Computed values

1. Pd8Cd7AuBi2 (#5): DFT-HSE06 (remark: doubtful: it includes the strain energy of another functional's geometry) enthalpy of mixing ΔH_mix from the I4/mmm end members Pd4Au4Bi and Pd4Cd4Bi -16.38 meV/atom